CuHg2GaS4 (space group I-42m) | r2SCAN+rVV10 | K_0: 73 GPa
TaCo2B2(31-1) surface (space group C2/m) | r²SCAN | surface energy: 2.4 J/m²
Zr3SnC(130) surface (space group Cmcm) | RPBE | RPBE adsorption energy of O: -2.98 eV
RbPd4S2(111) surface (space group P4_2/mnm) | r²SCAN | surface energy: 0.6 J/m²
VSi23O48 (space group C2) | HSE06 | calculated E_gap: 3.0 eV
ZrO2(001) surface (space group P4_2/nmc) | r²SCAN | surface energy: 1.4 J/m²; vs experiment: ZrO2 (tetragonal, P42/nmc): mean surface energy = 0.9 J/m² (nanostructure, surface enthalpy, nanocrystalline samples, area from XRD crystallite size, oxide melt solution calorimetry)
Ca2Ni3O8 (space group C2/m) | r2SCAN+U | rigidity modulus: 61 GPa | tensile modulus: 161 GPa
CaPd2Si2 (space group I4/mmm) | r2SCANh | V/N: 17 Å³/atom